First-principles data

## bare amorphous HfO2, tetrakis(dimethylamido)hafnium adsorbed, 1.19 nm² cell
r²SCAN+rVV10 results
remark: one patch of a glass that a learned potential made; the adsorbed molecule has a nearly broken bond
closest Hf···O contact, Hf of the molecule to O of the surface: 1.99 angstrom
closest N···Hf contact, N of the molecule to Hf of the surface: 2.22 angstrom
relative lengthening of the molecule's most elongated Hf-N bond upon adsorption: 22 %
Q_Bader(adsorbate): 0.11 e

## amorphous Al2O3 surface with an OH density of 7.2 nm⁻², dichlorobis(cyclopentadienyl)hafnium adsorbed, surface cell area 1.11 nm²
r²SCAN+rVV10 results
remark: one patch of a glass that a learned potential made; the slab has a lower form
closest Hf···O contact, Hf of the molecule to O of the surface: 2.14 angstrom
closest Cl···H contact, Cl of the molecule to H of the surface: 2.14 angstrom
relative lengthening of the molecule's most elongated Hf-Cl bond upon adsorption: 12 %
Q_Bader(adsorbate): -0.03 e

## hydroxylated m-ZrO2(-111) slab carrying 4.5 bridging OH per nm², tetrakis(dimethylamido)hafnium adsorbed on a full inhibitor layer of ethanol (bound by EtOH + OH* → C2H5O* + H2O; 4.5 per nm²), less one molecule per cell,, surface cell area 1.33 nm²
r²SCAN+rVV10 results
closest Hf···O contact, Hf of the molecule to O of the surface: 2.30 angstrom
z(Hf, precursor) − z(top heavy atom, undisturbed layer): 0.5 angstrom
Q_Bader(adsorbate): -0.03 e

## Cu2O(100) with 5.6 bridging OH per nm² (a model of copper's native oxide), HfI4 adsorbed, 1.43 nm² cell
r²SCAN+rVV10 results
remark: includes a rearrangement of the surface
closest Hf···O contact, Hf of the molecule to O of the surface: 1.92 angstrom
closest I···Cu contact, I of the molecule to Cu of the surface: 2.54 angstrom
relative lengthening of the molecule's most elongated Hf-I bond upon adsorption: 13 %
Q_Bader(adsorbate): 0.04 e

## amorphous SiO2 dried to 1.4 free OH per nm², with strained Si atoms exposed, tetrakis(dimethylamido)hafnium adsorbed on a full inhibitor layer of butanethiol (bound by BuSH → C4H9S* + H*; 0.7 per nm²), surface cell area 1.45 nm²
r²SCAN+rVV10 results
remark: one patch of a glass that a learned potential made; the slab has a lower form
closest Hf···O contact, Hf of the molecule to O of the surface: 2.22 angstrom
closest N···Si contact, N of the molecule to Si of the surface: 1.84 angstrom
z(Hf, precursor) − z(top heavy atom, undisturbed layer): 1.2 angstrom
Q_Bader(adsorbate): 0.04 e